Computed values

[DFT-r2SCAN] LuIr4B4 (lutetium iridium boride) (P2/c, #13), (001) slab (remark: on (001), C next to Lu, H to Ir): adsorption energy ΔE_ads of CH4 dissociated into neighboring fragments, calculated with r2SCAN = 0.28 eV
[rev-vdW-DF2] HgS (mercury sulfide) (Pnma, #62): net magnetization = 0.00 μB per atom